DFT results

Q: What does r2SCAN + a Boltzmann-Landauer line model give for a polycrystalline C54 TiSi2 interconnect line with a 1 nm nonconducting liner (trench twice as deep as wide, 295 K, diffuse walls, grain length three times the conductor's width) (remark: not checked against measurements; some of the line model's inputs missed their lab checks)?
A: The resistance per length (12 nm wide trench) is 1160 Ω/μm.